Computed values

compound; space group; system; functional; D(E) averaged from about 0.4 eV below to about 0.4 eV above EF [states/eV per atom]
CaLaSe2; I4_1/amd; Br_Se defect, 1 in 16; optPBE-vdW; 0.474
Sr2MgPt4Ga3; P-4m2; neutral Pt_Mg defect, 40-atom cell; WC; 0.451